Calculated properties

r2SCAN predicts that aluminum monoxycarbide in R-3m, No. 166 (at 6 GPa) has a theoretical smallest direct gap of 1.339 eV.